Simulation summary

Task: estimate the DFT-LDA result for Ba2SrZr2PbO9 (space group P-3m1).
Answer: calculated band gap 3.0 eV

Task: estimate the HSE result for the point defect Ge_Sb (next to 2 S) in Sb4S3Te3 (space group P1) (1 in 12).
Answer: calculated widest gap near the Fermi level 0.962 eV and calculated gap between filled and empty levels 0.000 eV

Q: What does r2SCAN+SOC give for Pt4Cu3Al (space group C2/m)?
A: The calculated band gap is 0.0 eV.

Task: estimate the N12 result for a (100) slab of La3B2N4 (space group Immm) (7.2 Å film).
Answer: work function 2.5 eV